DFT (r2SCAN) predicts that MgSb2O6 in P42/mnm (gap: HSE06, wavelength: 589, thickness: 500) has a calculated Kane energy of the transition across the least direct gap of 0.00 eV.